| compound | space group | system | theory | remark | cell spin magnetic moment [μB] | highest spin moment of any atom [μB] |
|---|---|---|---|---|---|---|
| monoclinic BiSb₃Se₃Te₃ | Cm, #8 | Cl-for-Se substitution (next to 6 Sb), 1 out of 9 | SCAN | doubtful | 0.194 | 0.011 |